Crystal & Space group & System & Functional & Remark & Result \\
\hline
reaction RuCp2* → Ru(Cp)* + (Cp)* on Ru(0001) precovered with 10.1 O per nm² & - & supercell area of 1.59 nm² & harmonic transition-state theory on RPBE//rev-vdW-DF2 & DFT didn't follow the whole path; may be too fast, as any rise to the separated fragments isn't counted & log10 of the reaction probability per collision from the gas (300 °C, if the layer doesn't block it) -27.8 \\
neutral Be atom interacting with a neutral Ar atom in vacuum & - & lowest-energy state found, with respect to the isolated atoms & scalar-relativistic r2SCAN & not checked against measurements & interaction energy (3.5 Å apart) 0.025 eV \\
removal of one oxygen atom from an isolated ZrO(OH)$_{2}$ molecule to leave Zr(OH)$_{2}$ & - & - & ωB97M-V//ωB97X-D3(BJ) & not checked against measurements; a ground state's spin is unsure & bond dissociation energy at 0 K 7.51 eV \\
Ag & Fm-3m & free-standing 2.04 nm diameter [110] nanowire, 55 atoms per repeat, 300 K, current along the wire, by projection on atomic spheres & r2SCAN & the k-mesh may miscount a channel & share of the ballistic conductance (on the undercoordinated atoms) 41.0 % \\
3C-SiC & F-43m & Ca on C's site & HSE06 & a less sure level & zero phonon line (electron capture at charge +3) 1.22 eV; relaxation energy (electron capture at charge +3) 0.15 eV; mean phonon energy (electron capture at charge +3) 85 meV; lower bound on the Huang Rhys factor (electron capture at charge +3) 1.8; classical barrier to nonradiative capture (electron capture at charge +3) 1.92 eV; emission peak if radiative (electron capture at charge +3) 1.07 eV \\
the gas-phase dissociative ionization e⁻ + EtCOOH → CH3CHC(O)OH + H⁺ + 2 e⁻ & - & parent molecule: propionic acid & ωB97M-V//ωB97X-D3(BJ) & - & thermochemical threshold energy at 0 K 17.38 eV \\
the gas-phase reaction AgCl(SMe2) → AgCl + Me2S & - & - & PBE0-D3(BJ) & - & Ag-S distance to the leaving ligand in the reactant 2.365 Å; total Wiberg-Mayer bond order to the leaving ligand 0.36; relaxed force constant of the bond that breaks 104 N/m; Bader charge on the leaving ligand in the reactant 0.21 e; electronic dissociation energy to unrelaxed fragments 138 kJ/mol \\
HCN* → CN* + H* on Al/Ni-terminated NiAl(110) with 7.5 preadsorbed Al(CH$_{3}$) per nm² & - & supercell area of 0.94 nm² & optB88-vdW//rev-vdW-DF2 & the same calculation in rev-vdW-DF2 missed its lab check on clean surfaces' barriers; an adsorbed state may be short-lived; the barrier may be too high, as the path starts above the reactants' lowest state; the saddle has no imaginary mode on a rigid slab; the layer rearranges into a higher form than its reference, and a lower one may exist & activation barrier from the adsorbed reactant 2.06 eV \\